PBE+D3 predicts that gamma-Si3N4 (Fd-3m) (remark: doubtful: it includes the strain energy of another functional's geometry) has a relative energy vs. the P31c polymorph of 57.58 meV per atom.